DFT results

crystal  space group  case  method  remark  result
Ni5Sn  C2/m  -  HSE  -  formation energy per atom 0.02 eV/atom
SrNaN  I4mm, tetragonal  -  HSE  -  formation energy per atom 0.36 eV/atom
Cd2AlBiO6  R3, rhombohedral  -  GGA-PBEsol  without LO-TO splitting  maximum zone-center phonon frequency (no LO-TO splitting) 636 cm^-1
Sc2Se2Te  Immm, orthorhombic  on the lattice of Y2Se2Te  HSE  -  theoretical direct band gap 2.301 eV
Ga5C3N  P63mc  -  GGA-PBEsol  -  elastic stiffness coefficient c13 59.02 GPa; elastic stiffness coefficient c33 284.8 GPa; elastic stiffness coefficient c44 86.71 GPa; νH 0.229; polycrystalline P-wave velocity 6.882 km/s; transverse acoustic velocity vT in polycrystalline form 4.081 km/s
ordered Ga0.2Al0.8As  I-4m2, tetragonal  -  r²SCAN  doubtful  electron band mass 0.33 mₑ
HfFe4Pd  F-43m  -  GGA-PBEsol  -  electronic DOS in a window of about ±0.2 eV centered on the Fermi energy 0.973 states/eV per atom; spin polarisation in the vicinity of the Fermi level -18.72 %; arithmetic mean of the Voigt and Reuss shear moduli 100.9 GPa; isotropic Young's modulus in the Voigt–Reuss–Hill (VRH) scheme 258.4 GPa; elastic stiffness coefficient c11 304.5 GPa; elastic stiffness coefficient c12 141.3 GPa
TaNb2N3  P4/mmm, tetragonal  -  r²SCAN  -  lowest zone-center optical phonon frequency (negative if imaginary) 139.3 cm^-1
Na2Sc2S3Te  C2  -  GGA-PBEsol  -  formation energy per atom -1.40 eV/atom
YNiHgSi2  I-4m2  -  r²SCAN  -  average volume per atom 17.3 A^3/atom
Au3Cd2  I4/mmm, tetragonal  on the lattice of Au3Ag2  GGA-PBEsol  -  electronic DOS in a window of about ±0.2 eV centered on the Fermi energy 0.287 states/eV per atom
Ir2In2B  Immm  at 3 GPa  HSE12  -  theoretical energy band gap 0.00 eV
Y2TiAl9  P-3m1, trigonal  -  GGA-PBEsol  -  K0 89 GPa
Cs4OCl2  I4/mmm, tetragonal  -  GGA-PBEsol  -  average volume per atom 39.6 A^3/atom
CsRbMg3SiAs4  P2  -  HSE  -  theoretical energy band gap 1.74 eV
CoMoCu  P4/nmm, tetragonal  -  HSE  -  electronic DOS in a window of about ±0.2 eV centered on the Fermi energy 0.320 states/eV per atom
TiIrAg2  P4/mmm  -  r²SCAN  -  c-axis Drude plasma frequency 2.939 eV; bulk resistivity × MFP, directional mean 13.56 10⁻¹⁶ Ω m²; resistivity–mean free path product in the basal plane 11.36 10⁻¹⁶ Ω m²; c-axis resistivity–mean free path product 22.14 10⁻¹⁶ Ω m²
Ta5Rh2  I4/mmm, tetragonal  -  HISS  -  average volume per atom 16.8 A^3/atom
Pd3Pt  I4/mmm, tetragonal  on the lattice of Rh3Pt  r²SCAN  -  electronic DOS in a window of about ±0.2 eV centered on the Fermi energy 1.820 states/eV per atom; average Fermi velocity 2.895 10⁵ m/s; ħω_p (directional average) 7.212 eV; in-plane Drude plasma frequency 7.394 eV; c-axis Drude plasma frequency 6.832 eV; bulk resistivity × MFP, directional mean 4.403 10⁻¹⁶ Ω m²
Hg4SSeTe2  I-42m  -  GGA-PBEsol  -  average volume per atom 30.6 A^3/atom
GaInAsBi  P3m1, trigonal  -  PET-OMat-S (machine-learned potential)  without LO-TO splitting  maximum zone-center phonon frequency (no LO-TO splitting) 230 cm^-1
Tl5Br3I2  C2/m  -  GGA-PBEsol  -  arithmetic mean of the Voigt and Reuss shear moduli 5.95 GPa; isotropic Young's modulus in the Voigt–Reuss–Hill (VRH) scheme 16.00 GPa; νH 0.344; polycrystalline P-wave velocity 1.932 km/s; transverse acoustic velocity vT in polycrystalline form 0.943 km/s; θD from elastic constants 94.14 K
Ni2CuSn  I4/mmm  +1% biaxial strain in the (001) plane  SCAN+rVV10  -  electronic DOS in a window of about ±0.2 eV centered on the Fermi energy 0.545 states/eV per atom; average Fermi velocity 5.333 10⁵ m/s; strain energy 0.914 meV/atom; mean in-plane stress σ∥ (positive = tensile) 0.396 GPa
Zr2C  P-3m1, trigonal  -  GGA-PBEsol  without LO-TO splitting  maximum zone-center phonon frequency (no LO-TO splitting) 561 cm^-1